Simulation summary

CsLiF2 (I4/mcm, No. 140)
functional: r2SCAN meta-GGA
net magnetic moment: 0.00 μB per atom

La3YO6 (C2/m, No. 12)
functional: r2SCAN meta-GGA
net magnetic moment: 0.00 μB per atom

Sr2ZrReO6 (I4/m, No. 87)
functional: r2SCAN meta-GGA
net magnetic moment: 0.00 μB per atom

CsHgSI (P21/m, No. 11)
functional: r²SCAN+rVV10
net magnetic moment: 0.00 μB per atom

Tb3Cr3Te4 (P4mm, No. 99)
functional: r2SCAN meta-GGA
remark: 4f moments left out; the magnetic order is undecided
net magnetic moment: 0.42 μB per atom

YScHfSe5 (P3m1, No. 156)
functional: r²SCAN+rVV10
net magnetic moment: 0.00 μB per atom

Zn5Te3Se2 (P2221, No. 17)
functional: r²SCAN+rVV10
net magnetic moment: 0.00 μB per atom

K2Na2VMo3O12 (Cc, No. 9)
functional: r2SCAN meta-GGA
net magnetic moment: 0.00 μB per atom

Au6AlP3 (P-4m2, No. 115)
functional: r²SCAN+rVV10
net magnetic moment: 0.00 μB per atom

SrZn2AsP (Pnma, No. 62)
functional: r2SCAN meta-GGA
net magnetic moment: 0.00 μB per atom

Cu3In2Sb4 (I4/mcm)
functional: r²SCAN+rVV10
net magnetic moment: 0.00 μB per atom

In2MoO5 (C2/c, No. 15)
functional: r²SCAN+U
net magnetic moment: 0.00 μB per atom

NiPd2F6 (Pnnm, No. 58)
functional: r²SCAN+U
net magnetic moment: 0.00 μB per atom

CrV3O6 (Ia-3, No. 206)
functional: r²SCAN+U
remark: the magnetic order is undecided
net magnetic moment: 0.00 μB per atom

Mn2MoO6 (Aea2, No. 41)
functional: r²SCAN+U
net magnetic moment: 0.00 μB per atom

Y2MgTe4 (Fd-3m, No. 227)
functional: r2SCAN meta-GGA
net magnetic moment: 0.00 μB per atom

CaAgCu2Co2Ge2O12 (Pnnn, No. 48)
functional: r2SCAN meta-GGA
net magnetic moment: 0.05 μB per atom

Ba4IrO6(O2) (C2/m, No. 12)
functional: r2SCAN meta-GGA
net magnetic moment: 0.00 μB per atom

Ru2VO4F2 (Pmn21)
functional: r²SCAN+U
remark: the magnetic order is undecided
net magnetic moment: 0.00 μB per atom

Rh2OS2 (P21/m)
functional: r²SCAN+rVV10
net magnetic moment: 0.00 μB per atom

SrCuS2O6 (P21/m, No. 11)
functional: r2SCAN meta-GGA
net magnetic moment: 0.00 μB per atom

Al2MoSe4 (R-3)
functional: r²SCAN+rVV10
net magnetic moment: 0.00 μB per atom

Ag3CuTeS (P1, No. 1)
functional: HSE06+D3
net magnetic moment: 0.00 μB per atom

YFeSc2O6 (P-1)
functional: r²SCAN+U
net magnetic moment: 0.00 μB per atom